At the r2SCAN level, the bound F–vacancy pair, with the vacancy on the N site, in Nb4N3 (I4/mmm) (lowest-energy N site, F coordinated to 6 Nb) (remark: rough, from a coarse k-mesh) shows a defect relaxation volume of 5.0 Å3.

At the HSE06 on r²SCAN geometries level, an O atom (bonded to 3 In and 1 Zn; 1.74 Å from the defect) at interstitial H (charge -1; as a hydroxyl; nearest metals In at 2.4 Å, In at 2.5 Å, In at 2.6 Å, Zn at 2.6 Å and In at 2.9 Å) in In-Zn-O in the amorphous phase (In:Zn at. ratio 2:1) (remark: such values missed their lab check; a learned potential made the glass; the structure isn't a minimum in HSE06; it may ionize in a larger cell; metals trap two of the electrons, and in HSE06 such forms are almost never as stable as charge +1; includes a lasting rearrangement of the glass) shows a C_Q (e²qQ/h) of ¹⁷O of -2.40 MHz.

According to r²SCAN+rVV10, the reaction Zr* + 4 F* + 2 iPrOH(g) → Zr vacancy + ZrF2(OiPr)2(g) + 2 HF(g) at a top Zr atom (originally bonded to 6 F; already out on the surface, 6.4 Å from its lattice site) on fluorinated monoclinic ZrO2(-111), with 18.0 F per nm² (in a rebuilt form of the surface, 1.33 nm² cell) (remark: this method missed its lab check on which materials etch; the last uptake includes an O atom's return to its site; the surface has many rebuilt forms, and lower ones may exist; the surface is metastable, as it has a lower form) has a ΔE_rxn per atom removed (overall reaction) of 3.31 eV.

According to r2SCAN, yttrium oxide (Ia-3) (bixbyite (Ia-3), pulled along [110], other stress components allowed to relax) (remark: on a k-mesh that may miss the band edges) has a theoretical bandgap under a tensile strain of 12.5% of 4.14 eV, a theoretical bandgap under a tensile strain of 15% of 4.03 eV, a theoretical bandgap under a tensile strain of 17.5% of 3.99 eV and a theoretical bandgap under a tensile strain of 20% of 3.96 eV.

According to HSE06 on r²SCAN geometries, an In atom (neighbours O at 2.10, 2.17, 2.21, 2.30 and 2.57 Å; nearest metal Zn at 3.05 Å; 1.95 Å from the defect) with the most spin in its sphere at an O vacancy holding one H (charge 0; as H on metal; the missing O was bonded to 2 In and 1 Zn; nearest metals In at 2.0 Å, In at 2.0 Å, Zn at 2.2 Å, Ga at 2.9 Å and Ga at 3.0 Å) in glassy InGaZnO4 (remark: not checked against measurements; a learned potential made the glass; it may ionize in a larger cell; this method's Ga and In couplings were 30 to 70% too small in two measured radicals; the isotropic part lacks core polarization; this form is never the stable one in HSE06) has a ¹¹⁵In isotropic hyperfine coupling constant of 2696 MHz, a ¹¹⁵In hyperfine interaction along the principal axis of weakest coupling of 2626 MHz, a ¹¹⁵In A-tensor principal value (middle by absolute value) of 2630 MHz and a principal ¹¹⁵In hyperfine coupling constant of greatest magnitude of 2833 MHz.

According to PBEsol on HSE06 geometries, a defect pair of a N-on-O substitution and a N-on-O substitution in anatase titanium dioxide (charge -1, spin 1/2, about C1 symmetry, nucleus: Ti with 5 O at 1.92 to 2.00 Å and 1 N at 1.97 Å, 1.97 Å from the atom with the most spin) (remark: this charge is never the stable one; the sign means little, as η is near 1) has a ⁴⁷Ti quadrupolar coupling constant of -14.6 MHz.

According to HSE06, a defect pair of a F interstitial and a Cl-on-C substitution in 4H-silicon carbide (4H polytype, charge +1, spin 1/2, on the hexagonal site of C, about C1 symmetry, nucleus: Si with 4 C at 1.88 to 1.90 Å and 1 Si at 2.63 Å, 2.63 Å from the atom with the most spin) (remark: rough, as it's sensitive to the k-mesh; the isotropic part lacks core polarization) has a ²⁹Si isotropic hf coupling (A_xx + A_yy + A_zz)/3 of -35.0 MHz and a ²⁹Si anisotropic HFCC A_aniso (A∥ = A_iso + 2A_aniso) of -1.32 MHz.

According to detailed balance with unit sticking on r²SCAN+rVV10//rev-vdW-DF2, Ni(iPr-dad)2 adsorbed on Al-terminated Ni2Al3(10-11) (iPr-dad: 1,4-diisopropyl-1,4-diazabutadiene) (remark: the same calculation in rev-vdW-DF2 missed its lab check on binding energies) has a log10 k_des(200 °C) in s⁻¹ of -8.8, a log10 k_des(300 °C) in s⁻¹ of -3.9 and a log10 k_des(400 °C) in s⁻¹ of -0.5.

At the r2SCAN level, the defect complex of Ti_Al with off-centre O_Ni in nickel monoaluminide (Pm-3m) (CsCl-type structure, 108-site supercell) (remark: not checked against measurements; may include binding to the vacancy beside O; only an order of magnitude, with no vibrational entropy) shows a log₁₀ K_eq for the pairing reaction X + Y ⇌ XY at 100 °C (dilute limit, concentrations normalized per host atom) of 8.3 and a log₁₀ K_eq for the pairing reaction X + Y ⇌ XY at 400 °C (dilute limit, concentrations normalized per host atom) of 5.0.

At the detailed balance with unit sticking on rev-vdW-DF2 level, Pt(CH2CHCH2)2 adsorbed on the Pt(111) surface (remark: this method missed its lab check on binding energies) shows a log10 k_des(200 °C) in s⁻¹ of -15.5, a log10 k_des(300 °C) in s⁻¹ of -9.6 and a log10 k_des(400 °C) in s⁻¹ of -5.4.

At the binary-encounter-Bethe (BEB) theory on G0W0 levels//ωB97X-D3(BJ) level, gaseous HOBr (name: hypobromous acid) (remark: not checked against measurements) shows a Maxwellian electron-impact ionization rate coefficient at T_e = 2 eV of 1.4e-16 m³/s, a Maxwellian electron-impact ionization rate coefficient at T_e = 3 eV of 1.2e-15 m³/s, a Maxwellian electron-impact ionization rate coefficient at T_e = 5 eV of 8e-15 m³/s and a Maxwellian electron-impact ionization rate coefficient at T_e = 10 eV of 4.2e-14 m³/s.

According to HSE06, a defect pair of a Ga vacancy and a Mg-on-Ga substitution in wurtzite gallium nitride (spin state with total moment 1 μB for defect charge +1 and 0 μB for defect charge 0) (remark: other motions may carry the capture; the carrier moves to other atoms on the way, and a lower barrier may exist; such barriers missed their lab check, and real ones can be far lower) has a Marcus-theory energy barrier to hole capture, initial charge 0 of 0.09 eV.

According to r²SCAN ΔSCF on r²SCAN+rVV10 geometries, a surface Zn atom (bonded to 3 O, and to C of the adsorbate; 1.0 Å below the adsorbate-free surface's top heavy atom) beside reacted ZnEt2 (split into C2H5Zn (on O) and C2H5 (on Zn)) on ZnO(0001) (wurtzite, hydroxylated, 5.6 bridging OH/nm²) (coverage = 0.92/nm2) (remark: its lab check passed, but had no case like this; the slab has an unscreened polarization field; the slab's own field lowers the top's lines by roughly 0.2 eV against the substrate's; its calibration, in a metal, may not carry over; other products may be lower) has a binding energy E_b of the zinc 2p3/2 level with respect to the vacuum level of the surface without adsorbates (calibrated to one measured line) of 1024.02 eV.

According to optB86b-vdW on r²SCAN geometries, vacancy-mediated migration of Na in niobium diboride (P6/mmm) (substituting for Nb, as a complex with a vacant Nb site) (remark: the same calculation in r2SCAN missed its lab check) has a diffusion activation energy at constant vacancy concentration of 6.25 eV.

At the PBEsol level, Sn on As's site in zinc-blende InAs (F-43m) (charge +1, 2 unpaired electrons) (remark: rough, as its electronic state depends on the k-points; the host's gap nearly or wholly closes in this functional) shows an on-site spring constant k_min of tin in the most compliant direction of 6.9 eV/Å², a Sn self-force constant in the principal direction of intermediate stiffness of 6.9 eV/Å² and a Sn self-force constant along the stiffest principal axis of 8.8 eV/Å².

At the LAK on r²SCAN geometries level, an O atom (bonded to 2 In and 1 Ga; 3.24 Å from the defect) at an O vacancy holding one H (charge +1; as H on metal; the missing O was bonded to 1 In and 2 Ga; nearest metals Ga at 1.6 Å, In at 2.2 Å, Ga at 2.8 Å, In at 3.4 Å and Ga at 3.6 Å) in In-Ga-O in the amorphous phase (In:Ga at. ratio 1:1) (remark: such values missed their lab check; a learned potential made the glass; includes a lasting rearrangement of the glass) shows a C_Q (e²qQ/h) of ¹⁷O of 5.93 MHz.